Task: estimate the DFT (LDA) result for perovskite GeMgO<sub>3</sub> (remark: doubtful: it includes the strain energy of another functional's geometry).
Answer: formation enthalpy -2.32 eV/atom
When GeMgO3 (phase not stated) is measured, the formation enthalpy is -1208.3 kJ/mol (298 K).